ScPtCo2 intermetallic [P4/mmm], parallel magnetic moments | DFT-LDA | theoretical band gap: 0.00 eV
Hf3TiO2 [C2/m] | HSE06 hybrid DFT | theoretical band gap: 0.00 eV
Sr3SiN3 [R-3] | BLYP | theoretical band gap: 0.30 eV
BaIn6Pb2 [P4/mmm] | HSE03+SOC | theoretical band gap: 0.00 eV